Simulation summary

* La<sub>2</sub>Rh<sub>2</sub>Ga [Cmce]: r2SCAN formation energy -0.85 eV atom⁻¹
* Hf4Mn [I4/m], Zr substituting for Hf, 1 in 20: r²SCAN-L DOS within ~0.4 eV of E<sub>F</sub> 0.989 states/eV per atom
* CsKAgSb [P2<sub>1</sub>/m], Si substituting for Sb (SiSb), site fraction 1/8: PBEsol energy of substitution 2.05 eV
* BaAgZn2 [R-3m], neutral Zn-on-Ag antisite, 32-atom cell, from the pure elements: PBEsol formation energy 0.06 eV